{"compound": "Ba2LaTaO6", "space_group": "R-3", "system": "W substituting for Ta, 1 in 4", "method": "WC", "remark": "doubtful", "net spin moment of the cell [μB]": 0.500, "largest spin moment on one atom [μB]": 0.245}
{"compound": "WMo₃Te₈", "space_group": "No. 25", "system": "V_{Mo}⁰ (site 2 of 3), supercell of 24 atoms", "method": "optB88-vdW", "remark": "doubtful", "net spin moment of the cell [μB]": 0.350, "largest spin moment on one atom [μB]": 0.088}
{"compound": "Zr₃Ge₃N₈", "space_group": "No. 5", "system": "Al_{Ge} (site 2 of 2), sublattice concentration 1/6", "method": "DFT-PBEsol", "net spin moment of the cell [μB]": 0.973, "largest spin moment on one atom [μB]": 0.100}
{"compound": "ScTlMo₂O₈", "space_group": "No. 164", "system": "P_{O} (1-fold site), x_P = 4.17%", "method": "DFT-PBE", "net spin moment of the cell [μB]": 1, "largest spin moment on one atom [μB]": 0.706}
{"compound": "Ga₅AlAs₆", "space_group": "No. 146", "system": "Al_{As}⁰ (site 3 of 4), supercell of 48 atoms", "method": "DFT-PBE", "remark": "doubtful", "net spin moment of the cell [μB]": 0.491, "largest spin moment on one atom [μB]": 0.042}
{"compound": "Zn₄Se₃Te", "space_group": "No. 156", "system": "Cl_{Se} (site 1 of 3), x_Cl = 16.7%", "method": "DFT-PBEsol", "remark": "doubtful", "net spin moment of the cell [μB]": 0.098, "largest spin moment on one atom [μB]": 0.030}
{"compound": "GeSi5N8", "space_group": "I-4", "system": "Sb substituting for Si (site 2 of 2), 1 in 10", "method": "PBEsol0", "remark": "doubtful", "net spin moment of the cell [μB]": 0.250, "largest spin moment on one atom [μB]": 0.051}
{"compound": "MgCdF₄", "space_group": "No. 65", "system": "O_{F} (4-fold site), +1.5% equibiaxial strain parallel to (010), a {110} plane of the underlying tetragonal lattice, O doping level 12.5%", "method": "DFT-PBEsol", "net spin moment of the cell [μB]": 1, "largest spin moment on one atom [μB]": 0.818}
{"compound": "Hf₃ZrO₈", "space_group": "No. 115", "system": "Ta_{Hf} (site 1 of 2), x_Ta = 16.7%", "method": "DFT-PBE", "net spin moment of the cell [μB]": 0.998, "largest spin moment on one atom [μB]": 0.670}
{"compound": "ScInGa₂O₆", "space_group": "No. 164", "system": "Zn_{Ga}, sublattice concentration 1/6", "method": "DFT (LDA)", "net spin moment of the cell [μB]": 1, "largest spin moment on one atom [μB]": 0.244}
{"compound": "SnSiO₄", "space_group": "No. 65", "system": "V_{Si}⁰, supercell of 24 atoms", "method": "DFT (r2SCAN)", "net spin moment of the cell [μB]": 4, "largest spin moment on one atom [μB]": 0.532}
{"compound": "hexagonal Li₃P", "space_group": "No. 194", "system": "Ge_{P}, 5.56% Ge doping, +2% biaxial strain in the (0001) plane", "method": "optB88-vdW", "remark": "doubtful: the moment doesn't fit the electron count, so bands are partly filled on this k-mesh", "net spin moment of the cell [μB]": 0.747, "largest spin moment on one atom [μB]": 0.249}
{"compound": "SnSiC₂", "space_group": "No. 156", "system": "V_{Sn}⁰ (site 3 of 3), supercell of 36 atoms", "method": "PBEsol+D3(BJ)", "remark": "doubtful: the moment doesn't fit the electron count, so bands are partly filled on this k-mesh", "net spin moment of the cell [μB]": 2.16, "largest spin moment on one atom [μB]": 0.660}
{"compound": "Y₂ScAlO₆", "space_group": "No. 148", "system": "V_{Y}⁰, supercell of 40 atoms", "method": "DFT (r2SCAN)", "net spin moment of the cell [μB]": 3, "largest spin moment on one atom [μB]": 0.554}
{"compound": "HfZrO4", "space_group": "I41/a", "system": "neutral Hf vacancy, 24-atom cell", "method": "DFT (LDA)", "remark": "doubtful: the cell isn't fully relaxed", "net spin moment of the cell [μB]": 2.215, "largest spin moment on one atom [μB]": 0.344}
{"compound": "beta-Si3N4", "space_group": "P63/m", "system": "Ga substituting for Si, 1 in 12", "method": "DFT-PBEsol", "remark": "doubtful: the moment doesn't fit the electron count, so bands are partly filled on this k-mesh", "net spin moment of the cell [μB]": 0.713, "largest spin moment on one atom [μB]": 0.151}